DFT results

* Ru(acac)2(CO)2 adsorbed on Ru(0001) precovered with 15.7 Si per nm², 1.59 nm² cell, acac: acetylacetonate: rev-vdW-DF2 (remark: this method missed its lab check on clean surfaces; the search may have missed a lower arrangement of the layer; it binds differently on the clean surface) change in adsorption energy from the clean surface (positive if weaker) 2.02 eV
* MoOF$_4$ on B-precovered Mo(110) (23.2 B/nm²), 1.12 nm² cell: r²SCAN+rVV10//rev-vdW-DF2 (remark: the same calculation in rev-vdW-DF2 missed its lab check on clean surfaces; it may split as it lands; it binds differently on the clean surface) change in adsorption energy from the clean surface (positive if weaker) 3.66 eV
* NH$_3$ on the methylcyclopentadienyl-modified Ir(111) slab (initial MeCp surface density 1.2 per nm²), 1.61 nm² cell: RPBE//rev-vdW-DF2 (remark: the same calculation in rev-vdW-DF2 missed its lab check on clean surfaces; the clean surface's cell may differ in width) change in adsorption energy from the clean surface (positive if weaker) 0.24 eV
* Rh(acac)(CO)2 adsorbed on Rh(111) precovered with 10.2 O per nm², 1.57 nm² cell, acac: acetylacetonate: RPBE//rev-vdW-DF2 (remark: the same calculation in rev-vdW-DF2 missed its lab check on clean surfaces; it binds differently on the clean surface) change in adsorption energy from the clean surface (positive if weaker) 1.25 eV
* atomic nitrogen on the cobalt/silicon-terminated (100) face of CoSi precovered with silicon at 15.4 atoms/nm², 1.17 nm² cell: r²SCAN+rVV10//rev-vdW-DF2 (remark: the same calculation in rev-vdW-DF2 missed its lab check on clean surfaces; the surface itself rearranges; the energy of spin polarization is rev-vdW-DF2's; the slab's lower magnetic state isn't used) change in adsorption energy from the clean surface (positive if weaker) -1.40 eV
* SiHI$_2$ adsorbate on Si-terminated CoSi$_2$(111) bearing 6.3 I atoms nm⁻², 1.12 nm² cell: rev-vdW-DF2 (remark: this method missed its lab check on clean surfaces; an adsorbed state may be short-lived) change in adsorption energy from the clean surface (positive if weaker) 1.05 eV
* Cu(dmap)2 adsorbed on Al-terminated θ-CuAl2(001) precovered with 5.5 CH3 per nm², 1.83 nm² cell, dmap: 1-dimethylamino-2-propoxide: rev-vdW-DF2 (remark: this method missed its lab check on clean surfaces; the surface itself rearranges; the layer rearranges into a higher form than its reference, and a lower one may exist; it binds differently on the clean surface) change in adsorption energy from the clean surface (positive if weaker) 0.97 eV
* Ni(tmeda)Cl2 adsorbed on Ni/Si-terminated NiSi(111) precovered with 2.6 H per nm², 1.54 nm² cell, tmeda: tetramethylethylenediamine: r²SCAN+rVV10//rev-vdW-DF2 (remark: the same calculation in rev-vdW-DF2 missed its lab check on clean surfaces; an adsorbed state may be short-lived; it may split as it lands; may be bound too weakly, as this method favours another spin; it binds differently on the clean surface) change in adsorption energy from the clean surface (positive if weaker) 0.45 eV